Computed values

## HfO2: monoclinic HfO2 with 1 Al and 1 H added, and 1 Hf and 2 O removed, structure 83c0eb
PBEsol results
energy from the start: -2.89 eV

## Si: silicon with 2 Cu and 1 H added, in charge state −1, structure 2db24b
PBEsol results
energy from the start: -0.31 eV

## SiC: 4H-SiC with 3 N added and 1 C removed, structure 156669
PBEsol results
energy from the start: -1.43 eV

## Al2O3: α-Al2O3 with 1 Mg and 2 H added, and 1 Al removed, in charge state +1, structure 8d55ca
r²SCAN results
energy from the start: -1.01 eV

## SiO2: α-quartz with 1 B and 2 N added, and 1 O and 1 Si removed, structure 176fb2
PBEsol results
energy from the start: -1.67 eV

## C: diamond with 1 B and 1 S added, and 4 C removed, structure 5c1f7d
PBEsol results
energy from the start: -0.96 eV